| Compound | Space group | System | Method | Remark | Result |
|---|---|---|---|---|---|
| F3 Ni1 | Pm-3m | - | r2SCAN meta-GGA | - | net magnetic moment 0.2 μB/atom |
| Hf1 Mo1 S3 Te1 | P3m1 | at 3 GPa | HSE06+D3(BJ) | - | density of states within about 0.2 eV of the Fermi level 0.513 states/eV per atom |
| Al1 Lu1 N4 Sc2 | R3m | - | DFT (PBEsol) | without LO-TO splitting | highest zone-center phonon frequency 675 cm-1 |
| Ca3 O6 W1 | C2/m | -1.5% uniaxial strain along [100] | DFT-LDA | - | computed smallest direct gap 3.123 eV |
| Cu6Zn2N | P4/mmm | - | r2SCAN meta-GGA | - | density of states within about 0.2 eV of the Fermi level 0.255 states/eV per atom |
| Ba2 O6 Pb1 Pt2 Sr1 | Cm | +1.6% biaxial strain in the (010) plane, other dimensions held | HSE06 hybrid DFT | - | lowest optical phonon at the zone centre (negative if imaginary) 21.67 cm⁻¹ |
| CuIn | P63/mmc | - | MACE-MPA-0 (machine-learned potential) | without LO-TO splitting | highest zone-center phonon frequency 206 cm-1 |
| Ca1 Cd1 O6 Sr1 Te1 | Cm | - | HSEsol+SOC | - | computed smallest direct gap 3.741 eV; hole mass (harmonic mean over directions) 1.094 m_e |
| O6 Pb1 Sr1 Te1 | P312 | - | PET-OMAD-S (machine-learned potential) | - | bulk modulus 81 GPa |
| Ge1 Mg1 O6 Y2 | R-3 | - | HSE06 hybrid DFT | - | formation energy -2.9 eV/atom |
| ordered Ta0.5Nb1.5CSb | P3m1 | - | mBEEF | - | formation energy -0.4 eV/atom |
| F3 N1 O4 Sn3 | R3 | at 5 GPa | HSE06 hybrid DFT | without LO-TO splitting | highest zone-center phonon frequency 1442 cm-1 |
| Ta2 V4 W3 | P-3m1 | - | DFT (PBEsol) | - | density of states within about 0.2 eV of the Fermi level 1.103 states/eV per atom; shear modulus (Hill average) 56.87 GPa; Young's modulus (Hill average) 158.0 GPa; elastic constant C11 312.8 GPa; elastic constant C12 197.1 GPa; elastic constant C13 206.6 GPa |
| ordered AlP0.4As0.4Sb0.2 | Imm2 | - | GFN1-xTB (tight binding) | - | volume 22 Å³/atom |
| InAl4Sb5 | I-4m2 | -2.4% biaxial strain in the (001) plane | r2SCAN meta-GGA | - | lattice constant a 4.315 Å; lattice constant c 31.96 Å; density 4.642 g/cm³; mean distance to the nearest neighbour 2.671 Å; shortest distance from Sb to its first shell of neighbours 2.652 Å; longest distance from Sb to its first shell of neighbours 2.785 Å |
| Al1 Pt1 Ru1 Ti1 | P4mm | - | PET-OMAD-S (machine-learned potential) | without LO-TO splitting | highest zone-center phonon frequency 388 cm-1 |
| InGa4As4Bi | Imm2 | - | PET-MAD-S 1.6 (machine-learned potential) | - | lowest optical phonon at the zone centre (negative if imaginary) 43.95 cm⁻¹; mean lattice thermal conductivity at 300 K 10.52 W/(m K); mean lattice thermal conductivity at 300 K with a single isotope of each element 10.63 W/(m K) |
| Ba1 Br3 Cs1 | Pnma | - | optPBE-vdW | - | mean electron effective mass 0.36 m_e |
| La4Zn2O | I4/mmm | - | HSE06 hybrid DFT | - | computed band gap 0.0 eV |
| RbMnSe2 | I-4m2 | - | DFT (PBEsol) | - | formation energy -0.6 eV/atom |
| TiPtGe | P-6m2 | - | r2SCAN+rVV10 | doubtful | mean Fermi velocity 2.763 10⁵ m/s |
| Ge3 Mg2 S3 Se2 | R-3m | - | r2SCAN meta-GGA | without LO-TO splitting | highest zone-center phonon frequency 326 cm-1 |
| Cd1 Li2 S4 Sn1 | I-42m | -3% biaxial strain in the (001) plane | r2SCAN meta-GGA | - | strain normal to the (001) plane 3.895 % |
| ordered Hg0.75Cd0.25S | P-43m | - | Stillinger-Weber (force field) | - | volume 25 Å³/atom |